Computed values

1. low-cristobalite SiO2(101) with 4.9 single silanol groups per square nanometre, reaction O-SbCl2* + Se(SiMe3)2 → O-SbCl(Se(SiMe3))* + SiMe3Cl (ligand swap with a co-reactant; following O-H* + SbCl3 → O-SbCl2* + HCl; the grafted Sb is bonded to one O of the surface), 1.63 nm² surface cell: r2SCAN+rVV10 length of the new Sb-Se bond in the product 2.56 Å